VB (010)/TiSe (101̄0) / r2SCAN+rVV10 / work of separation 3.22 J/m² / shortest distance across 2.36 Å / contact potential -0.14 eV
WSeS/PtSTe vdW heterojunction / r2SCAN+rVV10 with HSE06 band edges / electron barrier from the lower sheet into the upper -0.173 eV
Cmc21 K2S3(010) on 4H SiC(11-20) / r2SCAN+rVV10 / work of separation 1.30 J/m² / shortest distance across 1.80 Å / interface dipole -0.96 eV
cubic CuI (110)/InGaAs₂ (100) [zincblende (110)] heterojunction / HSE (remark: not checked against measurements) / valence offset (film less substrate) -0.24 eV / conduction offset (film less substrate) 1.72 eV
Pt₂Si (100)/ZnSiN₂ (100) / r2SCAN+rVV10 / shortest distance across 1.77 Å / interface dipole 0.21 eV
a-Lu₀.₇Si₀.₃O₁.₆₅/InGaAs₂ / dielectric-dependent PBE0 (remark: a learned potential made the glass; this method failed its lab check) / calculated insulator gap 6.589 eV
crystalline Hf3TiC4 on amorphous Al2O3 with 7 O/nm² between them / r2SCAN with HSE06 band edges (remark: a learned potential made the glass; doubtful) / hole barrier 3.952 eV
Ti(0001) on TiO2(101) (anatase structure) / r2SCAN+rVV10 / spacing 1.06 Å